Vashishta (force field) run on moissanite-6H (SiC) finished: relative total energy (R3m phase taken as zero) = -0.58 meV per atom
r²SCAN run on 6H-ZnS in P63mc, started as P63mc finished: relative total energy (R3m phase taken as zero) = -0.28 meV per atom